Calculated properties

Compound  Symmetry  Functional  Largest magnitude of the magnetisation integrated over one W-centred atomic sphere [μB]
W2O5  P2/m  HSE06  0.46